DFT results

- one Mo atom on substrate-free monolayer 1H-TaS2 with an isolated O_S point defect in the top S sublayer, in its adsorbed configuration, reached from the upper face: rev-vdW-DF2 (remark: the same calculation in r2SCAN+rVV10 missed its lab check) Δz from the sheet mid-plane (positive upward) 1.81 Å